Computed values

A Zn atom (bonded to 4 O; 1.95 Å from the defect) at an O vacancy (charge +2; the missing O was bonded to 1 In and 4 Zn; nearest metals Zn at 2.0 Å, Zn at 2.1 Å, Zn at 2.3 Å, In at 2.4 Å and Zn at 3.0 Å) in a-InZnO (In:Zn = 1:3) was studied in HSE06 on r2SCAN geometries (remark: such values missed their lab check; a learned potential made the glass; includes a lasting rearrangement of the glass), where its C_Q(⁶⁷Zn) equals -21.4 MHz. A Zn atom (bonded to 3 O and 1 H; to 4 O without the defect; 1.61 Å from the defect) at an O vacancy holding one H (charge +1; as H on metal; the missing O was bonded to 4 Zn; nearest metals Zn at 1.6 Å, Zn at 2.0 Å, Zn at 2.1 Å, Zn at 2.9 Å and Zn at 3.5 Å) in a-GaZnO (Ga:Zn = 1:5) was studied in HSE06 on r2SCAN geometries (remark: such values missed their lab check; a learned potential made the glass), where its C_Q(⁶⁷Zn) equals -25.0 MHz. A Zn atom (bonded to 4 O; 2.93 Å from the defect) at interstitial H (charge +1; as a hydroxyl; nearest metals Ga at 2.4 Å, Zn at 2.4 Å, Ga at 2.7 Å, Ga at 2.7 Å and Zn at 2.9 Å) in a-GaZnO (Ga:Zn = 1:1) was studied in LAK on r2SCAN geometries (remark: such values missed their lab check; a learned potential made the glass; includes a lasting rearrangement of the glass), where its C_Q(⁶⁷Zn) equals 21.4 MHz. A Zn atom (bonded to 4 O; 3.91 Å from the defect) at an O vacancy (charge 0; the missing O was bonded to 1 Ga and 3 Zn; nearest metals Zn at 1.4 Å, Ga at 1.7 Å, Zn at 1.9 Å, Zn at 2.4 Å and Zn at 3.4 Å) in a-GaZnO (Ga:Zn = 1:2) was studied in LAK on r2SCAN geometries (remark: such values missed their lab check; a learned potential made the glass), where its C_Q(⁶⁷Zn) equals 23.5 MHz. A Zn atom (bonded to 4 O; 3.77 Å from the defect) at an O vacancy (charge +2; the missing O was bonded to 4 Zn; nearest metals Zn at 1.9 Å, Zn at 2.0 Å, Zn at 2.1 Å, Zn at 2.9 Å and Zn at 3.3 Å) in amorphous In-Zn oxide (In:Zn = 1:5) was studied in LAK on r2SCAN geometries (remark: such values missed their lab check; a learned potential made the glass), where its C_Q(⁶⁷Zn) equals 25.4 MHz. A Zn atom (bonded to 4 O at 1.91 to 2.07 Å) in a-InZnO (In:Zn = 1:2) (defect-free, quenched sample 4) was studied in LAK on r2SCAN geometries (remark: such values missed their lab check; a learned potential made the glass), where its C_Q(⁶⁷Zn) equals -19.9 MHz.